DFT results

- monoclinic Sr<sub>2</sub>InMoO<sub>6</sub> (P2<sub>1</sub>/c): HSE calculated bandgap 1.7 eV
- triclinic Bi<sub>3</sub>VO<sub>7</sub> (P-1): r2SCAN shifted to the HSE06 gap static refractive index n(0) 2.24, ε<sub>∞</sub> 5.00, 589 nm refractive index 2.32, zero-frequency electronic birefringence Δn(0) 0.058, Δn(589 nm) 0.067, constringence 21
- monoclinic Ba<sub>2</sub>ZnSn (P2<sub>1</sub>/m): r²SCAN Ba 5d partial density of states at the Fermi level per eV per Ba atom 0.17, Zn 3d partial density of states at the Fermi level per eV per Zn atom 0.001, Sn 5s partial density of states at the Fermi level per eV per Sn atom 0.007, Sn 5p partial density of states at the Fermi level per eV per Sn atom 0.15
- Eu2Mn(BO3)2 (C2/m): r2SCAN+U 300 K effective density of valence-band states N<sub>V</sub> 1.1e+21 cm⁻³, valence-band separation E<sub>v1</sub> − E<sub>v2</sub> within the VBM spin channel 0.00 eV, energy offset to the valence-band maximum of the other spin channel 2.48 eV
- trigonal YAgZnF<sub>6</sub> (P-31c): r²SCAN average net Bader charge per Ag atom 0.82 e, average net Bader charge per Y atom 2.39 e, average net Bader charge per Zn atom 1.51 e, average net Bader charge per F atom -0.79 e
- orthorhombic Ac(SeO<sub>3</sub>)Cl (Pnma): r²SCAN mean atomic volume 23 Å^3/atom
- Bi3CeK3Se8 (R-3m, no. 166): r2SCAN+rVV10 distance to the convex hull 30 meV/atom, cohesion energy 3.52 eV per atom, density 5.29 g/cc, E<sub>form</sub> (SOC) -1.035 eV per atom
- trigonal Y<sub>4</sub>ZrSi<sub>3</sub> (P-31m): r²SCAN G-modulus 56.3 GPa, tensile modulus 137 GPa, Poisson's ratio 0.22, density 4.70 g/cc, inverse volume compressibility 80.5 GPa, elastic anisotropy index Aᵁ 0.06
- tetragonal Ni<sub>8</sub>Ga (I4/mmm): r²SCAN log-log slope of magnetic moment versus volume 1.34, inverse volume compressibility 210 GPa
- Y5Si2Bi2 (Cmce): r2SCAN+rVV10 L* 72, CIE 1976 a* coordinate 0.00, CIE 1976 b* coordinate 7, C* value in CIELAB color space 7
- orthorhombic Ni<sub>7</sub>Ge<sub>4</sub> (Imm2): r²SCAN imaginary part of the interband dielectric function at 0.5 eV 60, imaginary part of the interband dielectric function at 0.75 eV 36, imaginary part of the interband dielectric function at 1 eV 27, imaginary part of the interband dielectric function at 1.25 eV 30, imaginary part of the interband dielectric function at 1.5 eV 23, imaginary part of the interband dielectric function at 2 eV 14
- type-V clathrate silicon: r²SCAN average net Bader charge per Si atom 0.00 e
- tetragonal BaSr<sub>3</sub>Ti<sub>4</sub>O<sub>12</sub> (I4mm): r²SCAN m<sub>e</sub>* 0.68 m_0
- tetragonal C<sub>20</sub>H<sub>20</sub>AgF<sub>6</sub>N<sub>4</sub>P (I-4): r2SCAN+rVV10 E<sub>form</sub> -0.4 eV per atom
- Au4GaSb (P-1): r²SCAN bare Drude plasma energy 7.04 eV, lowest unscreened intraband plasma energy over electric-field directions 6.50 eV, energy of the lowest plasmon mode 10.28 eV, plasmonic figure of merit −ε′/ε″ at 633 nm 1.0, solar absorptance α<sub>s</sub> (opaque) 22 %, fraction of daylight transmitted by a 10-nm-thick film 18 %
- orthorhombic potassium arsenite (Pbcm): r2SCAN shifted to the HSE06 gap static refractive index n(0) 1.76, ε<sub>∞</sub> 3.09, 589 nm refractive index 1.79, zero-frequency electronic birefringence Δn(0) 0.119, Δn(589 nm) 0.134, constringence 31
- monoclinic Bi<sub>2</sub>AuSe<sub>2</sub> (P2<sub>1</sub>/m): HSE calculated E<sub>g</sub> (with SOC) 0.00 eV
- orthorhombic Y<sub>3</sub>Os<sub>8</sub>B<sub>6</sub> (Fmmm): r²SCAN mean Y Bader volume 13.8 Å^3, mean Os Bader volume 17.5 Å^3, mean B Bader volume 8.2 Å^3
- YCr4Cm3O12 (Pm): r2SCAN+U spin splitting between the valence band edges 0.07 eV, energy separation between the spin-up and spin-down conduction band minima 0.02 eV
- triclinic FeC<sub>6</sub>H<sub>2</sub>O<sub>4</sub>N<sub>2</sub>·2H<sub>2</sub>O (P-1): HSE calculated min. direct gap 1.21 eV
- monoclinic TmSc<sub>2</sub>In<sub>3</sub>Te<sub>6</sub> (C2/m): HSE (remark: 4f levels left out) calculated bandgap 0.0 eV
- Zr6RhCu5 (Cmmm): r²SCAN calculated bandgap 0.0 eV
- orthorhombic Rb<sub>2</sub>PtSe<sub>2</sub> (Immm): r2SCAN with spin–orbit coupling spin splitting of the valence band 0.00 meV, VB spin-splitting coefficient α 0.00 eV Å, energy separation of the spin-split conduction bands 0.00 meV, linear spin-splitting coefficient of the conduction band 0.00 eV Å
- SrTb2S4 (Pnma): r²SCAN (remark: 4f levels left out) ∂E<sub>g</sub>/∂p -55.0 meV/GPa, calculated volumetric deformation potential of the energy gap 3.29 eV, calculated derivative of the smallest direct gap with respect to ln V 3.29 eV, inverse volume compressibility 59.7 GPa